GGA-PBEsol gives the band of the symmetric C-H stretch of CH3 bonded to In (2 modes per cell) at the reacting site after the step Hf-O-H* + InMe3 → Hf-O-InMe2* + CH4 (earlier: HfCl4 binds at O-H and loses Cl as HCl, then H2O replaces the grafted group's Cl with OH, releasing HCl (three times)) on (101) surface of α-cristobalite SiO2 with 4.9 Q³ silanols/nm² (simulation cell of 1.6 nm²) (remark: not checked against measurements; noisy force constants; the product may have lower forms; rough, from few k-points) an integrated IR absorption intensity per cell, summed over both in-plane polarisations of 9.8 km/mol.